DFT results

Task: estimate the r²SCAN result for a cadmium-on-scandium substitution (6-fold site) in ScGaO3 (Cm) (1 in every 6 substituted).
Answer: substitution energy 7.88 eV

Q: What does PBE give for a germanium-on-boron substitution (site 2 of 2) in B3Al2As5 (C2) (with 11.1% germanium)?
A: The lattice constant a is 11.45 angstrom, the lattice constant b is 5.256 angstrom, the unit-cell edge length c is 8.178 angstrom, the ⟨d⟩ from the doped site to its 4 NNs is 2.453 angstrom and the per-atom volume change ΔV/V0 is 3.321 %.

Q: What does PBE+D3(BJ) give for an ultrathin sheet of Sn3S2Se3Te?
A: The valence band maximum below the vacuum level is 5.42 eV.

Q: What does HSE06+D3(BJ) give for boron subphosphide (R-3m)?
A: The calculated largest gap near EF is 3.223 eV and the calculated gap between the highest occupied and lowest unoccupied levels is 3.223 eV.
Experimentally, it has a band gap of 3.4 eV (rhombohedral, 298 K, indirect).

Task: estimate the r2SCAN+rVV10 result for Sn2Ge2Se2TeS (Pm).
Answer: calculated E_gap 0.63 eV

Q: What does RPBE give for the (11-20) surface of La2AgCuSi2 (P-6m2) (6.4 Å film) (remark: doubtful: it includes the strain energy of another functional's geometry)?
A: The specific surface energy is 1.15 J m-2.

Q: What does LDA give for the (0001) surface of alpha-Zr (P63/mmc) (10.2 Å film)?
A: The work function φ is 4.60 eV.
In the lab, Zr (α, P63/mmc) shows a work function of 4.05 eV.

Task: estimate the PBE0@PBE result for β-gallium oxide (C2/m).
Answer: calculated smallest direct gap 4.441 eV
In the lab, it shows a smallest direct gap of 4.9 eV (β, ARPES).

Task: estimate the PBE result for Fe2CoNi (P4/mmm).
Answer: lattice constant a 2.529 angstrom, unit-cell edge length c 7.074 angstrom, mass per unit volume 8.418 g/cm³, ⟨dNN⟩ 2.512 angstrom and shortest interatomic distance 2.508 angstrom

Task: estimate the r²SCAN result for the (100) surface of TiGeSi (Fdd2) (3.7 Å thick film).
Answer: work function φ 4.03 eV

Task: estimate the r²SCAN result for the (0001) surface of hcp copper (P6_3/mmc) (10.3 Å thick film).
Answer: work function φ 4.85 eV
In experiments on Cu (phase not stated), the work function is 4.48 eV (mean of literature values, surface cleanliness less certain).

Task: estimate the HSE06@PBE result for a cadmium-on-zinc substitution (site 6 of 6) in Zn6STe5 (Cm) (1 in every 18 substituted).
Answer: calculated largest gap near EF 1.598 eV and calculated gap between the highest occupied and lowest unoccupied levels 1.598 eV